DFT results

We ran PBEsol on the (001) surface of MnFe2Co2 [Immm] (18.4 Å film) (remark: doubtful) and found that its surface energy is 3.02 J/m2.
We ran PBE on a two-dimensional structure of HfZrSn4S12 and found that its ionization potential is 6.66 eV.
We ran PBEsol on Nb-site Mn in D022 niobium trialuminide [I4/mmm] (11.1% Mn substitution) and found that its density of states within about 0.4 eV of the Fermi level is 0.180 states/eV per atom, its spin polarisation near the Fermi level is 8.40 %, its net spin moment of the cell is 1.828 μB and its largest spin moment on one atom is 2.037 μB.
We ran HSE06 on the trigonal InAlAsSb(11-20) surface [P3m1] (13.0 Å thick) and found that its calculated smallest direct gap is 1.442 eV.
When the rhombohedral RbGdS2(11-20) surface [R-3m] (8.1 Å thick) is calculated with PBEsol, the mean distance to the nearest neighbour is 2.794 Å, the distance between the film's outermost nuclei is 6.574 Å and the shortest distance between two atoms is 2.590 Å.
When the (110) surface of NbRu2Al [Fm-3m] (8.6 Å film) is calculated with r²SCAN, the calculated band gap is 0.00 eV.
When a neutral W vacancy (site 2 of 2) in W2Mo2Se7Te [P3m1] (36-atom cell, from the pure elements) is calculated with vdW-DF (remark: doubtful: it includes the strain energy of another functional's geometry), the formation energy is 3.77 eV.
We ran PBE+D3(BJ) on a two-dimensional structure of Sn2GeTe3Se3 (remark: doubtful: it includes the strain energy of another functional's geometry) and found that its energy of mixing from Sn2GeSe6 and Sn2GeTe6 as such sheets is 27.46 meV/atom.